{"formula": "amorphous phase of In-Ga-Zn-O with 4:1:1 cation stoichiometry", "case": "O atom (bonded to 2 In and 1 Ga; 3.09 Å from the defect) at an O vacancy (charge +2; the missing O was bonded to 2 In and 1 Zn; nearest metals In at 2.3 Å, Zn at 2.4 Å, In at 2.6 Å, Zn at 2.9 Å and In at 3.1 Å)", "xc": "r²SCAN", "remark": "not checked against measurements; a learned potential made the glass; without the cell's charged background, about 0.2 eV higher per unit of positive charge; with the core hole its sign may differ", "initial-state O 1s core-level shift (CLS) from the mean O binding energy in the defect-free film [eV]": 0.20, "initial-state O 1s core-level shift (CLS) from the same atom's binding energy in the pristine structure [eV]": 0.27}
{"formula": "interstitial O near the interface of amorphous ZrO2 on amorphous Al2O3", "case": "1.5 Å into the amorphous Al2O3 from interface 1, bonded to 1 Al + 3 Zr at charge +2, bonded to 3 Al + 1 Zr at charge -2", "xc": "HSE06", "remark": "one site in one model; the defect moves or rebonds away from this site; its depth differs with its charge", "net magnetic moment (spin only) in charge state +2 [μB]": 0.00, "O–Al bond length, the shortest bond of the O atom, in charge state +2 [Å]": 1.816, "IAO charge of the O atom, charge state +2 [e]": -0.84}
{"formula": "unsupported 8-cation-layer (011) slab cleaved from ferroelectric o-ZrO₂ (Pca21)", "case": "polar axis: c, adsorbed H₂O: 4 per face, cell area: 38 Å²", "xc": "LDA on r2SCAN+rVV10 geometries", "remark": "the same calculation in r2SCAN+rVV10 missed its lab check; includes the effect of the field from its faces' net charge; the bare film is only metastable", "E_ads per H₂O on the clean slab (negative if exothermic) [eV]": -1.557}
{"formula": "Mg_3/InP(110) (clean surface)", "case": "lowest-energy non-flat-lying structure", "xc": "r2SCAN+rVV10", "remark": "may include a change of the surface itself", "smallest Mg-Mg separation within the cluster [Å]": 3.10, "shortest distance to a surface P atom [Å]": 2.50, "Q_Bader of the cluster [e]": 3.94, "cluster-projected net spin moment, Hirshfeld scheme [μB]": 0.6, "binding energy of the cluster to the surface, relative to the free cluster in the same frozen geometry (positive if bound) [eV]": 3.55}
{"formula": "a-In-Ga-O (cation ratio In:Ga = 1:5)", "case": "O atom (bonded to 1 In and 2 Ga; 3.97 Å from the defect) at an O vacancy holding one H (charge -1; as H on metal; the missing O was bonded to 3 Ga; nearest metals Ga at 2.0 Å, Ga at 2.2 Å, Ga at 2.2 Å, Ga at 3.4 Å and In at 3.5 Å)", "xc": "LAK on r2SCAN geometries", "remark": "such values missed their lab check; a learned potential made the glass; it may ionize in a larger cell; metals trap two of the electrons, and in HSE06 such forms are almost never as stable as charge +1", "¹⁷O C_Q [MHz]": 4.43}
{"formula": "α-cristobalite SiO₂(101) with a single-silanol density of 4.9 nm⁻²", "case": "reaction Si-O-H* + SiH3(NiPr2) → Si-O-SiH3* + HNiPr2 (next cycle's ligand exchange; following O-H* + SiCl4 → O-SiCl3* + HCl and then O-SiCl3* + H2O → O-SiCl2(OH)* + HCl and then O-SiCl2(OH)* + H2O → O-SiCl(OH)2* + HCl and then O-SiCl(OH)2* + H2O → O-Si(OH)3* + HCl; the grafted Si is bonded to one O of the surface), 1.63 nm² surface cell", "xc": "HSE06-D3(BJ)//r2SCAN+rVV10 with a ωB97M-V cluster correction", "remark": "r2SCAN+rVV10 missed its lab check on barriers; a higher saddle may lie on the way; a lower path may exist; the saddle covers only part of the step", "energy barrier relative to the adsorbed reactants [eV]": 0.43, "transition state energy ETS referenced to the non-interacting reactants [eV]": -0.46, "overall barrier Eb (biggest climb from any state to a downstream state, up to and including desorption) [eV]": 0.43}
{"formula": "aqueous conversion of [LaF2(OH)(H2O)5] (distorted square antiprismatic, singlet) to [LaF2(OH)(H2O)2] (trigonal bipyramidal, singlet)", "case": "liquid water as the balancing species", "xc": "ωB97M-V/SMD//B3LYP-D4 with no outer waters", "remark": "not checked against measurements", "standard Gibbs free energy change at 25 °C [kJ/mol]": -24.8}
{"formula": "amorphous phase of In-Ga-Zn-O with 5:1:6 cation stoichiometry", "case": "Zn atom (bonded to 4 O; 2.88 Å from the defect) at an O vacancy (charge +2; the missing O was bonded to 2 In and 2 Zn; nearest metals In at 2.2 Å, Zn at 2.5 Å, Zn at 2.5 Å, Zn at 2.9 Å and Zn at 3.2 Å)", "xc": "r²SCAN", "remark": "such values missed their lab check; a learned potential made the glass; includes a lasting rearrangement of the glass", "QCC C_Q for Zn-67 [MHz]": -13.7, "asymmetry parameter of the nuclear quadrupole interaction": 0.27}